Computed values

monoclinic TaNbC (No. 10) by PBEsol => energy of formation -0.61 eV per atom